DFT results

GaGe2Bi (I-42d) by r2SCAN+rVV10 → density 6.48 g/cm^3, energy above the lowest-energy combination of other phases 107 meV per atom, atomisation energy per atom 3.31 eV atom⁻¹, density of states at the Fermi energy 0.07 per eV per atom
SrPd7 (P63/mmc) by DFT-r2SCAN → density 10.50 g/cm^3, atomisation energy per atom 3.97 eV atom⁻¹, density of states at the Fermi energy 1.237 per eV per atom
HgMnTe3O12 (P2/c) by r2SCAN+U → density 5.84 g/cm^3
AgAl3P2Te2 (P-4m2) by r2SCAN+rVV10 → density 4.21 g/cm^3, energy above the lowest-energy combination of other phases 56 meV per atom, atomisation energy per atom 3.82 eV atom⁻¹
K8Ba8Nb8TeS31 (P1) by HSEsol → density 3.37 g/cm^3
CdAl2SnAs4 (I-4) by r2SCAN+rVV10 → density 4.84 g/cm^3, energy above the lowest-energy combination of other phases 13 meV per atom, atomisation energy per atom 3.45 eV atom⁻¹
CrB-type PrNi by DFT-r2SCAN → density 7.44 g/cm^3, energy above the lowest-energy combination of other phases -12 meV per atom, density of states at the Fermi energy 0.78 per eV per atom
YPt7O15F (R3) by B3LYP → density 11.09 g/cm^3, energy above the lowest-energy combination of other phases 227 meV per atom
Ni16AlSi7O32 (Cm) by r2SCAN+U → density 4.90 g/cm^3, energy above the lowest-energy combination of other phases 17 meV per atom
SnS2 (P-3c1) by r2SCAN+rVV10 → density 4.15 g/cm^3, energy above the lowest-energy combination of other phases 14 meV per atom, atomisation energy per atom 3.71 eV atom⁻¹ [experiment: SnS2 (P-3m1): density 4.5 g/cm³ (288 to 298 K), cohesive energy 3.49 eV per atom (heats of formation)]
Pd3Pt5Au4 (P-1) by DFT-r2SCAN → density 18.12 g/cm^3, energy above the lowest-energy combination of other phases 34 meV per atom, atomisation energy per atom 4.54 eV atom⁻¹, density of states at the Fermi energy 1.08 per eV per atom
K2MgTe2 (Ibam) by r2SCAN+rVV10 → density 3.22 g/cm^3, energy above the lowest-energy combination of other phases -24 meV per atom, atomisation energy per atom 2.97 eV atom⁻¹
Sr2NiF6 (Pbca) by r2SCAN+U+rVV10 → density 4.84 g/cm^3, energy above the lowest-energy combination of other phases 20 meV per atom
AgScHfO4 (Pmc21) by DFT-r2SCAN → density 7.58 g/cm^3, energy above the lowest-energy combination of other phases 91 meV per atom, atomisation energy per atom 6.48 eV atom⁻¹
Y2Ni2O7 (P-1) by DFT-r2SCAN → density 4.61 g/cm^3, energy above the lowest-energy combination of other phases 306 meV per atom, atomisation energy per atom 5.39 eV atom⁻¹
Sr3Sc4Zn10 (P-6m2) by DFT-PBEsol → density 4.74 g/cm^3, energy above the lowest-energy combination of other phases 9 meV per atom, density of states at the Fermi energy 0.80 per eV per atom
TaSbO4 (C2/c) by DFT-r2SCAN → density 7.40 g/cm^3, atomisation energy per atom 6.03 eV atom⁻¹ [experiment: TaSbO4 (stibiotantalite, Pna21): density 7.46 g/cm³]
Y12RuTa3O28 (P2) by DFT-r2SCAN → density 6.17 g/cm^3, energy above the lowest-energy combination of other phases 0 meV per atom, atomisation energy per atom 7.17 eV atom⁻¹
CuTa2O6 (Immm) by r2SCAN+U → density 8.13 g/cm^3, energy above the lowest-energy combination of other phases 18 meV per atom
L12 ScPt3 (Pm-3m) by revTPSS → density 16.92 g/cm^3, density of states at the Fermi energy 0.73 per eV per atom
TiPt2Cd (P4/mmm) by DFT-r2SCAN → density 14.06 g/cm^3, atomisation energy per atom 5.05 eV atom⁻¹, density of states at the Fermi energy 0.434 per eV per atom
SrRhAs (P2_13) by DFT-r2SCAN → density 6.34 g/cm^3, energy above the lowest-energy combination of other phases -48 meV per atom, atomisation energy per atom 4.37 eV atom⁻¹, density of states at the Fermi energy 0.23 per eV per atom
Na2PdPtCuAg (Cm) by DFT-r2SCAN → density 8.14 g/cm^3, energy above the lowest-energy combination of other phases 19 meV per atom, atomisation energy per atom 3.31 eV atom⁻¹, density of states at the Fermi energy 0.32 per eV per atom
ZrSnGe (Cmcm) by DFT-r2SCAN → density 7.59 g/cm^3, energy above the lowest-energy combination of other phases 99 meV per atom, atomisation energy per atom 4.76 eV atom⁻¹, density of states at the Fermi energy 0.25 per eV per atom